DFT results

1. BiInO4 in Cmmm, No. 65: r²SCAN energy of formation -1.3 eV/atom
2. Ca2IrO4 in P-62m, No. 189: r²SCAN energy of formation -2.2 eV/atom
3. Ga3AlO6 in R-3, No. 148: r²SCAN energy of formation -2.4 eV/atom
4. ε-Cu3Sn in Pmmn: r²SCAN energy of formation 0.0 eV/atom; vs measured: formation enthalpy = -32.8 kJ/mol (orthorhombic Cu3Ti type)
5. Pb5ZrTi4O15 in Cmm2: r²SCAN energy of formation -2.6 eV/atom
6. Ti4PbC3 in P6_3/mmc, No. 194: r²SCAN energy of formation -0.8 eV/atom
7. Sn7GeO16 in Immm, No. 71: HSE energy of formation -1.7 eV/atom
8. CdZnSeS in R3m: r²SCAN energy of formation -0.8 eV/atom
9. Gd6MnPo2 in P-62m, No. 189: r²SCAN energy of formation -0.6 eV/atom
10. Y6MnSi2S14 in P3, No. 143: r²SCAN energy of formation -1.9 eV/atom
11. HfZr2N in C222_1, No. 20: r²SCAN energy of formation -1.1 eV/atom
12. Zn3In2F8 in R-3m: r²SCAN energy of formation -2.3 eV/atom
13. Sr4Pd5ZnP6 in Immm, No. 71: r²SCAN energy of formation -0.9 eV/atom
14. Cu(NH3)2(C2N3)2 in P2_1/c, No. 14: r²SCAN+rVV10 energy of formation 0.0 eV/atom
15. Li2NiW2O8 in P-1, No. 2: r²SCAN+U energy of formation -2.2 eV/atom
16. SbTeSe3 in P21/m: r²SCAN+rVV10 energy of formation -0.1 eV/atom
17. Pr3SbO3 in C2/m: r²SCAN+rVV10 energy of formation -3.0 eV/atom
18. aluminium sulphide in R-3c, No. 167: r²SCAN energy of formation -1.2 eV/atom; vs measured: Al2S3 (P61): formation enthalpy = -724 kJ/mol, or -1.501 eV/atom (single crystal, 298 K)
19. schafarzikite-type MnSb2O4: r²SCAN energy of formation -1.6 eV/atom
20. TlTeI3 in P1, No. 1: HSE energy of formation -0.3 eV/atom
21. Li3Ir2In3 in R3m, No. 160: r²SCAN+rVV10 energy of formation -0.4 eV/atom
22. Ba4Nb25O40 in P2/m, No. 10: r²SCAN energy of formation -2.7 eV/atom
23. Ga2Ti5N3 in R-3m, No. 166: r²SCAN energy of formation -1.4 eV/atom
24. La3ZnGe3 in Imm2, No. 44: r²SCAN energy of formation -0.9 eV/atom